Computed values

* cesium europium zinc telluride (CsEuZnTe3) (Cmcm): r2SCAN+rVV10 band centre from the Fermi level (filled shells, Zn 3d) -6.62 eV, electrons per atom (filled shells, Te 5s) 1.8, band centre from the Fermi level (filled shells, Te 5s) -10.25 eV, electrons per atom (filled shells, Te 5p) 4.7, band centre from the Fermi level (filled shells, Te 5p) -1.51 eV
* scandium palladium telluride (Sc2Pd8Te) (P4/mmm): r2SCAN mean Bader charge (Sc) 1.67 e, mean Bader charge (Pd) -0.45 e, mean Bader charge (Te) 0.27 e
* potassium osmium oxide (K4OsO4) (C2/m): r2SCAN mean Bader charge (K) 0.82 e, mean Bader charge (Os) 1.54 e, mean Bader charge (O) -1.21 e
* Nb-Mo-Al-Sn compound Nb3Mo3AlSn (R3): r2SCAN permittivity at 633 nm (ε1) 4.7, permittivity at 633 nm (ε2) 27
* CHf2P (R-3m): r2SCAN mean Bader charge (Hf) 1.93 e, mean Bader charge (C) -2.18 e, mean Bader charge (P) -1.67 e
* Cr-Ni-Zn compound CrNi6Zn (P4/mmm): r2SCAN resistivity times mean free path along worst axis 23.0 ×10⁻¹⁶ Ω m², spin polarisation of current 0.0 %
* Mg2P2Se6 (C2/m): r2SCAN+rVV10 field gradient Vzz (Mg) -0.21 ×10²¹ V/m², field gradient's asymmetry (Mg) 0.13, quadrupole coupling size (Mg) 1.03 MHz, highest NQR line (Mg) 0.307 MHz, field gradient Vzz (P) -0.057 ×10²¹ V/m², field gradient's asymmetry (P) 0.65
* Mg-Hf-Zn compound MgHf5Zn6 (Immm): r2SCAN states at Fermi level with spin-orbit coupling 0.52 per eV per atom, cohesive energy with spin-orbit coupling 3.59 eV/atom
* AcAsO6V (P312): r2SCAN+U mean Bader basin volume (Ac) 22.3 Å³, mean Bader basin volume (V) 6.9 Å³, mean Bader basin volume (As) 5.9 Å³, mean Bader basin volume (O) 13.7 Å³
* Cm3Re2O10 (C2/m): r2SCAN mean Bader charge (Cm) 2.21 e, mean Bader charge (Re) 2.58 e, mean Bader charge (O) -1.18 e
* ordered Ba0.8Sr0.2Mg (P4/mmm): r2SCAN width of hyperbolic range 0.00 eV, mean interband ε2 from 800 to 2500 nm 22
* Sc4RhPd2Ag (R-3m): r2SCAN unscreened plasma energy of free electrons 5.15 eV, least unscreened plasma energy over polarisations 5.06 eV, lowest plasmon 11.31 eV, plasmonic quality −ε1/ε2 at 633 nm 0.52, sunlight absorbed by an opaque piece 38 %, daylight through a 10 nm film 49 %
* calcium gold germanide (CaAu4Ge) (Pmma): r2SCAN resistivity times mean free path along worst axis 32.9 ×10⁻¹⁶ Ω m²
* potassium thallium fluoride (K3TlF6) (P21/c): r2SCAN nearest neighbours (Tl–F) 2.17 Å, nearest neighbours (K–F) 2.55 Å
* Ag2BaSe2SiTe2 (C2): r2SCAN+rVV10 shifted to the HSE06 gap refractive index at long wavelengths 2.74, electronic permittivity 7.52, refractive index at 589 nm 3.08, birefringence at long wavelengths 0.211, birefringence at 589 nm 0.341, onset of direct absorption at 1 per μm 2.07 eV
* C14H10F6N2 (P-1): r2SCAN+rVV10 nearest neighbours (C–H) 1.08 Å, nearest neighbours (C–N) 1.15 Å, nearest neighbours (C–C) 1.34 Å, nearest neighbours (C–F) 1.34 Å
* chromium palladium antimonide (CrPd12Sb3) (P4/mmm): r2SCAN nearest neighbours (Pd–Sb) 2.74 Å, nearest neighbours (Cr–Pd) 2.78 Å, nearest neighbours (Pd–Pd) 2.78 Å
* strontium rhodium titanium oxide (Sr3RhTiO7) (I4mm): r2SCAN field gradient Vzz (Rh) -5.89 ×10²¹ V/m², field gradient's asymmetry (Rh) 0.00, field gradient Vzz (Ti) 0.11 ×10²¹ V/m², field gradient's asymmetry (Ti) 0.00, quadrupole coupling size (Ti) 0.677 MHz, highest NQR line (Ti) 0.145 MHz
* FeO7RbSe2 (R-3m): r2SCAN+U field gradient Vzz (Fe) 3.66 ×10²¹ V/m², field gradient's asymmetry (Fe) 0.01
* Y-Ir-Pd-In compound Y3Ir2PdIn3 (P-62m): r2SCAN interband ε2 (0.5 eV) 59, interband ε2 (0.75 eV) 50, interband ε2 (1 eV) 34, interband ε2 (1.25 eV) 27, interband ε2 (1.5 eV) 21, interband ε2 (2 eV) 14
* Mn-Cu-Sn compound MnCu4Sn (F-43m): r2SCAN quadrupole coupling size (Cu) 35.1 MHz, highest NQR line (Cu) 17.5 MHz, field gradient Vzz (Sn) 0.21 ×10²¹ V/m², field gradient's asymmetry (Sn) 0.00
* CuC4N2H4Cl2 (C2/m): r2SCAN+rVV10 hole density of states mass 6.8 m_e, effective density of valence states at 300 K 4.5e+20 per cm³, distance to the next valence band of its spin 0.02 eV
* SrCrOsO6 (P312): r2SCAN mean electron mass 1.20 m_e
* SiTeV (P4/nmm): r2SCAN+rVV10 colour CIELAB (L*) 72, colour CIELAB (a*) 1, colour CIELAB (b*) 2, colour CIELAB (C*) 2